Mn2 S6 V1 (space group #12) was studied in r²SCAN+rVV10, where its rms displacement at 298 K (S, a) equals 0.099 Å, its rms displacement at 298 K (S, b) equals 0.083 Å and its rms displacement at 298 K (S, c) equals 0.095 Å. Ba1 Cu1 F4 (space group #36) was studied in DFT (r2SCAN), where its rms displacement at 298 K (F, a) equals 0.127 Å, its rms displacement at 298 K (F, b) equals 0.124 Å and its rms displacement at 298 K (F, c) equals 0.119 Å.